SnI2·2H2O (space group I-4m2) by rev-vdW-DF2 -> formation energy per atom -0.79 eV/atom
Bi2Sc3KTe2 (space group R-3m) by DFT-PBEsol -> formation energy per atom -0.99 eV/atom
AgLiF4 (space group Pbam) by DFT-r2SCAN -> formation energy per atom -1.85 eV/atom
GeSiO4 (space group I-4) by DFT-PBEsol -> formation energy per atom -2.24 eV/atom
TiMgNa2S4 (space group P2) by DFT-r2SCAN -> formation energy per atom -1.54 eV/atom
InCu3Cs2S4 (space group C222) by r2SCAN+rVV10 -> formation energy per atom -0.80 eV/atom
Cu3S8 (space group R-3) by DFT-PBEsol -> formation energy per atom -0.08 eV/atom
ThRu2P2 (space group I4/mmm) by DFT-r2SCAN -> formation energy per atom -1.08 eV/atom